- Ga5P4As (Imm2), on the lattice of Al5P4As: r²SCAN mean distance to the nearest neighbour 2.375 Å, mean distance from the Ga site to its 4 nearest neighbours 2.387 Å
- AlAs4Ga4P (R3m), -2.25% biaxial strain parallel to (0001), zero out-of-plane strain: HSE06 mean distance to the nearest neighbour 2.394 Å, shortest distance from Ga to its first shell of neighbours 2.376 Å, longest distance from Ga to its first shell of neighbours 2.439 Å
- NO2ScTi (I2_12_12_1), fixed YTiNO2 cell: HSE06 mean distance to the nearest neighbour 2.042 Å, mean distance from the Sc site to its 5 nearest neighbours 2.203 Å
- Ag5Sn (R32), +3.6% biaxial strain parallel to (10-10), zero out-of-plane strain: r²SCAN mean distance to the nearest neighbour 2.950 Å, shortest distance from Ag to its first shell of neighbours 2.940 Å, longest distance from Ag to its first shell of neighbours 3.057 Å
- Bi2GeO5 (Cmc2_1), +3% biaxial strain parallel to (001), zero out-of-plane strain: r²SCAN mean distance to the nearest neighbour 1.954 Å, shortest distance from O to its first shell of neighbours 1.745 Å, longest distance from O to its first shell of neighbours 2.865 Å
- Ca3MgO (Pm-3m), fixed Ba3MgO cell: PBEsol mean distance to the nearest neighbour 2.975 Å, mean distance from the Ca site to its 2 nearest neighbours 2.748 Å
- LiNSSr2 (P4/mmm), fixed LiCa2NS cell: r²SCAN mean distance to the nearest neighbour 2.346 Å, mean distance from the Sr site to its 2 nearest neighbours 2.378 Å
- Cd2P4SiSn (I-42m), fixed Cd2SnSiAs4 cell: r²SCAN mean distance to the nearest neighbour 2.461 Å, mean distance from the P site to its 4 nearest neighbours 2.576 Å
- MgLaNi2Sb2 (P-3m1), on the lattice of MgLaNi2As2: r²SCAN mean distance to the nearest neighbour 2.577 Å, mean distance from the Sb site to its 10 nearest neighbours 2.777 Å
- SiSn (Fmmm), +1.6% biaxial strain parallel to (010), zero out-of-plane strain: r²SCAN mean distance to the nearest neighbour 2.551 Å, shortest distance from Si to its first shell of neighbours 2.453 Å, longest distance from Si to its first shell of neighbours 2.648 Å
- AuBa2ClO2 (R-3m), +2% biaxial strain parallel to (11-20), zero out-of-plane strain: r²SCAN mean distance to the nearest neighbour 2.434 Å, shortest distance from Cl to its first shell of neighbours 3.393 Å, longest distance from Cl to its first shell of neighbours 3.875 Å
- SrIrGe2 (R-3m), on the lattice of SrNiGe2: r²SCAN mean distance to the nearest neighbour 2.629 Å, mean distance from the Ir site to its 6 nearest neighbours 2.478 Å
- PtSiTi (P6_3mc), fixed TiCoSi cell: r²SCAN mean distance to the nearest neighbour 2.388 Å, mean distance from the Pt site to its 7 nearest neighbours 2.429 Å
- HfSeTe (C2/m), +1.5% biaxial strain parallel to (100), zero out-of-plane strain: r²SCAN+D3(BJ) mean distance to the nearest neighbour 2.749 Å, shortest distance from Te to its first shell of neighbours 2.904 Å, longest distance from Te to its first shell of neighbours 2.904 Å
- Al3BN3P (P3m1), fixed Ga3BN3P cell: r²SCAN mean distance to the nearest neighbour 1.867 Å, mean distance from the Al site to its first shell of neighbours 1.936 Å
- AuCMo2 (R-3m), fixed Nb2AuC cell: r²SCAN mean distance to the nearest neighbour 2.345 Å, mean distance from the Mo site to its 3 nearest neighbours 2.130 Å
- β-cristobalite-type germanium oxide (I-42d), uniaxially strained by +2.4% along [001], zero transverse strain: HSE06 mean distance to the nearest neighbour 1.739 Å, shortest distance from O to its first shell of neighbours 1.739 Å, longest distance from O to its first shell of neighbours 1.739 Å
- zinc-blende gallium(III) antimonide, +0.75% shear, axes [110] and [001]: r²SCAN mean distance to the nearest neighbour 2.652 Å, shortest distance from Sb to its first shell of neighbours 2.652 Å, longest distance from Sb to its first shell of neighbours 2.660 Å
- β-cristobalite silicon dioxide (I-42d), +3.6% shear, axes [110] and [001]: r²SCAN mean distance to the nearest neighbour 1.612 Å, shortest distance from O to its first shell of neighbours 1.612 Å, longest distance from O to its first shell of neighbours 1.614 Å
- P2S3 (P21/c), on the lattice of As2S3: r²SCAN+D3(BJ) mean distance to the nearest neighbour 2.149 Å, mean distance from the P site to its 3 nearest neighbours 2.162 Å
- LuZr4 (I4/m), on the lattice of ScZr4: r²SCAN mean distance to the nearest neighbour 3.175 Å, mean distance from the Lu site to its 12 nearest neighbours 3.221 Å
- GaPt3 (Pm-3m), fixed Pt3Sn cell: r²SCAN mean distance to the nearest neighbour 2.846 Å, mean distance from the Ga site to its 12 nearest neighbours 2.846 Å
- zinc orthogermanate (I-42m), fixed Zn2SiO4 cell: r²SCAN mean distance to the nearest neighbour 1.804 Å, mean distance from the Ge site to its 4 nearest neighbours 1.748 Å
- AlGeP (P3m1), on the lattice of AlSiP: r²SCAN mean distance to the nearest neighbour 2.350 Å, mean distance from the Ge site to its 4 nearest neighbours 2.391 Å
- MoO12Y6 (R-3), +1.5% shear, axes [11-20] and [1-100]: r²SCAN mean distance to the nearest neighbour 2.092 Å, shortest distance from O to its first shell of neighbours 1.930 Å, longest distance from O to its first shell of neighbours 2.289 Å
- hexagonal molybdenum(IV) telluride, +1.2% shear, axes [11-20] and [0001]: r²SCAN+rVV10 mean distance to the nearest neighbour 2.719 Å, shortest distance from Mo to its first shell of neighbours 2.719 Å, longest distance from Mo to its first shell of neighbours 2.722 Å
- BaCu2Sr (P4/mmm), fixed BaSrZn2 cell: r²SCAN mean distance to the nearest neighbour 3.398 Å, mean distance from the Cu site to its 14 nearest neighbours 3.681 Å
- GaAl3N3As (P3m1), -2.4% biaxial strain in the (0001) plane, other dimensions held: r²SCAN mean distance to the nearest neighbour 1.951 Å, shortest distance from N to its first shell of neighbours 1.873 Å, longest distance from N to its first shell of neighbours 1.961 Å
- AlGaSc6Si4 (C2/m), +1.6% biaxial strain parallel to (001), zero out-of-plane strain: r²SCAN mean distance to the nearest neighbour 2.765 Å, shortest distance from Al to its first shell of neighbours 2.725 Å, longest distance from Al to its first shell of neighbours 2.844 Å
- CN4Si2 (Aea2), +1% biaxial strain parallel to (001), zero out-of-plane strain: r²SCAN mean distance to the nearest neighbour 1.498 Å, shortest distance from Si to its first shell of neighbours 1.703 Å, longest distance from Si to its first shell of neighbours 1.740 Å
- CoF6Y (R-3), fixed InCoF6 cell: r²SCAN mean distance to the nearest neighbour 1.934 Å, mean distance from the Y site to its 6 nearest neighbours 2.172 Å
- iridium dioxide (P4_2/mnm), uniaxially strained by +2% along [100], zero transverse strain: r²SCAN mean distance to the nearest neighbour 1.975 Å, shortest distance from Ir to its first shell of neighbours 1.975 Å, longest distance from Ir to its first shell of neighbours 2.003 Å